Computed values

rutile hafnium oxide
functional: GGA-PBEsol
energy relative to the Pbca structure: 45.11 meV/atom

hexagonal tungsten trioxide in No. 191
functional: PET-OMat-S (machine-learned potential)
remark: doubtful
energy relative to the Pbca structure: 2.96 meV/atom